{"formula": "TaNiGa", "sg": "F-43m, cubic", "xc": "DFT-r2SCAN", "εs": 30.7}
{"formula": "Sr4PdTi3O12", "sg": "P-1, triclinic", "case": "n-type carriers", "xc": "HSE06+SOC", "largest ratio of power factor to scattering time at 600 K with a thermopower of at least 100 μV/K in magnitude [×10¹⁰ W/(m K² s)]": 15, "largest ratio of power factor to scattering time at 900 K with a thermopower of at least 100 μV/K in magnitude [×10¹⁰ W/(m K² s)]": 33}